Calculated properties

Calculations on the reaction O-H* + SiH3Cl → O-SiH3* + HCl (first ligand exchange) on SiO2(101) (α-cristobalite, 4.9 single silanols/nm²) (1.63 nm² cell) with transition-state theory on rev-vdW-DF2//r2SCAN+rVV10 (remark: r2SCAN+rVV10 missed its lab check on barriers) yield a log10(r/s⁻¹) per free site from the gas at 1 Torr and 100 °C of -5.7, a log10(r/s⁻¹) per free site from the gas at 1 Torr and 200 °C of -4.3, a log10(r/s⁻¹) per free site from the gas at 1 Torr and 300 °C of -3.3, a log10(r/s⁻¹) per free site from the gas at 1 Torr and 400 °C of -2.6, a log10 of the rate constant (s⁻¹) for reaction from the adsorbed state at 100 °C of 0.9 and a log10 of the rate constant (s⁻¹) for reaction from the adsorbed state at 200 °C of 3.1.